First-principles data

When the (11-20) surface of 2H-AlP (11.7 Å thick) is calculated with DFT (LDA), the electron affinity is 3.96 eV.
We ran DFT-PBE on the (11-20) surface of Sn2GeSeTe2 [P3m1] (8.7 Å film) and found that its electron affinity is 4.00 eV.
We ran rev-vdW-DF2 on the (11-20) surface of rhombohedral SnSiGe2 [R3m, #160] (film thickness: 6.3 Å, termination: H) and found that its electron affinity is 3.76 eV.
We ran RPBE on the (10-10) surface of hexagonal MgS [P6_3mc, #186] (10.4 Å thick) and found that its electron affinity is 3.17 eV.
When the (010) surface of orthorhombic InGaAlP3 [Imm2, #44] (8.0 Å thick) is calculated with DFT-PBEsol, the electron affinity is 4.20 eV.
When the (010) surface of orthorhombic AlGa2As3 [Cmc2_1, #36] (6.9 Å thick) is calculated with HSE06@PBE, the electron affinity is 3.43 eV.
When the (110) surface of tetragonal MgCdO2 [P4/mmm, #123] (6.9 Å thick) is calculated with DFT-PBE, the electron affinity is 3.82 eV.
When the (11-20) surface of trigonal CuGaSSe [P3m1, #156] (5.8 Å thick) is calculated with DFT-PBEsol, the electron affinity is 4.55 eV.